compound	symmetry	system	method	remark	result
SnBi4S7	P-3m1	P substituting for S (site 2 of 4), 1 in 21	LDA	doubtful: the moment doesn't fit the electron count, so bands are partly filled on this k-mesh	net spin moment of the cell 0.885 μB; largest spin moment on one atom 0.176 μB
LaAg₃Sb₂	No. 164	neutral antisite lanthanum on the silver sublattice (6-fold site), periodic cell with 36 atoms	r2SCAN	doubtful: the moment doesn't fit the electron count, so bands are partly filled on this k-mesh	net spin moment of the cell 0.896 μB; largest spin moment on one atom 0.190 μB
Ag₂SiS₃	No. 9	cadmium substitutional on silver (site 1 of 2), 1-in-12 replacement	PBEsol	doubtful: the moment doesn't fit the electron count, so bands are partly filled on this k-mesh	net spin moment of the cell 0.889 μB; largest spin moment on one atom 0.153 μB
Fe₂PtNi	No. 139	neutral missing iron atom, periodic cell with 32 atoms	PBEsol	doubtful	net spin moment of the cell 48.57 μB
SrAgTeF	P4/nmm	Sb substituting for Te, 1 in 8	r2SCAN	doubtful	net spin moment of the cell 0.333 μB; largest spin moment on one atom 0.089 μB
CsAlCl₄	No. 62	sulfur substitutional on chlorine (site 1 of 3), 1-in-32 replacement	r2SCAN	-	net spin moment of the cell 1 μB; largest spin moment on one atom 0.568 μB
GaAl6Sb7	R3m	neutral Sb vacancy (site 2 of 7), 42-atom cell	LDA	doubtful	net spin moment of the cell 0.107 μB; largest spin moment on one atom 0.034 μB
Ba₃In₂WO₉	No. 164	neutral missing barium atom (site 1 of 2), periodic cell with 45 atoms	r2SCAN+rVV10	-	net spin moment of the cell 2 μB; largest spin moment on one atom 0.299 μB
tetragonal SrHfO₃	No. 140	cobalt substitutional on hafnium, 1-in-6 replacement	DD-r2SCANH	-	net spin moment of the cell 1 μB
α-V₂O₅	-	scandium substitutional on vanadium, 1-in-8 replacement	r2SCAN	doubtful	net spin moment of the cell 2 μB; largest spin moment on one atom 1.511 μB
In3NPAs	Cm	neutral As interstitial, 36-atom cell	PBEsol	doubtful: the moment doesn't fit the electron count, so bands are partly filled on this k-mesh	net spin moment of the cell 0.889 μB; largest spin moment on one atom 0.117 μB
K₄PdP₂S₈	No. 2	nitrogen substitutional on sulfur (site 4 of 4), 1-in-16 replacement	PBEsol	-	net spin moment of the cell 1 μB; largest spin moment on one atom 0.371 μB
BeZnS2	Pna21	neutral Be vacancy, 32-atom cell	r2SCAN+D3(BJ)	doubtful: the moment doesn't fit the electron count, so bands are partly filled on this k-mesh	net spin moment of the cell 1.855 μB; largest spin moment on one atom 0.237 μB
In₄SnO₈	No. 12	neutral missing indium atom (4-fold site), periodic cell with 26 atoms	SCAN+rVV10	-	net spin moment of the cell 3 μB; largest spin moment on one atom 0.739 μB
ZnWO₄	No. 13	bismuth substitutional on tungsten, 1-in-8 replacement	PBEsol	-	net spin moment of the cell 0.996 μB; largest spin moment on one atom 0.108 μB
SrSiO3	Pm-3m	Nb substituting for Si, 25% Nb	r2SCAN	-	net spin moment of the cell 1 μB; largest spin moment on one atom 0.560 μB